{"formula": "PdTe2", "case": "sheet, +2% biaxial strain in its plane", "xc": "DFT-r2SCAN", "calculated direct gap Eg,dir [eV]": 1.420}
{"formula": "marcasite-type ruthenium diphosphide", "case": "+3% (100) biaxial strain, out-of-plane dimension fixed", "xc": "DFT-r2SCAN", "calculated direct gap Eg,dir [eV]": 1.079}
{"formula": "wurtzite silicon carbide", "case": "wurtzite starting geometry", "xc": "HSE06@PBE", "calculated direct gap Eg,dir [eV]": 5.071, "experimental value": "SiC (cubic, F-43m): smallest direct gap = 6.0 eV (300 K)"}
{"formula": "TiSi₂O₆", "sg": "C2", "case": "-2% strain applied along the [010] axis", "xc": "DFT-r2SCAN", "calculated direct gap Eg,dir [eV]": 4.827}